According to hybrid DFT (HSE06), TiNbSbO6(0 1 -1) surface (P-1) (outermost layer O (out of NbO), subsurface O, O, Nb (out of NbO) and Sb, from the bulk band edges) has an ionization potential of 8.07 eV. At the hybrid DFT (HSE06) level, CsLa(SO4)2(1 0 -2) surface (P2_1/c) (outermost layer 2 O, subsurface O, from the bulk band edges) shows an ionization potential of 8.76 eV. According to hybrid DFT (HSE06), AlCr3VS8(12-32) surface (R3m) (outermost layer S, subsurface CrS (out of Cr2S3), VS2 (out of CrVS4) and Al, from the bulk band edges) has an ionization potential of 6.66 eV. According to r2SCAN+rVV10, the (010) surface of Ba2GeAs2 (P21/c) (ending in Ba over Ba and 2 As, from the bulk band edges) has an ionization potential of 2.69 eV.